{"formula": "tetragonal ZrRh₄Zn₂Ga", "sg": "#123", "xc": "r2SCAN", "remark": "metallic, and in good metals electrons carry most of the heat", "K/μ": 2.40, "longitudinal wave velocity [km s⁻¹]": 5.49, "sound velocity v_T (shear mode) [km s⁻¹]": 2.84, "Debye sound velocity v_D [km s⁻¹]": 3.18, "Debye temperature [K]": 390, "minimum lattice thermal conductivity [W/mK]": 1.1}
{"formula": "rhombohedral LaNb₆Sn₅", "sg": "#166", "xc": "r2SCAN", "V_zz(La) [×10²¹ V/m²]": -4.26, "η of the EFG at La": 0.00, "absolute value of eQV_zz/h at the lanthanum nucleus [MHz]": 21.2, "highest ν_NQR(La) [MHz]": 4.55}